Calculated properties

Within r2SCAN+rVV10, Cu(001) on Cu2O(111) (cuprite structure) is found to have a film–substrate separation of 1.75 Å.
Within r2SCAN+rVV10, the Ag(001)/Sc2O3(110) interface is found to have a film–substrate separation of 2.20 Å.
Within r2SCAN+rVV10, the Pd(111)/LaOBr(001) interface is found to have a film–substrate separation of 2.42 Å.
the Ag(111)/HfC(110) interface was studied in r2SCAN+rVV10, where its film–substrate separation equals 2.29 Å.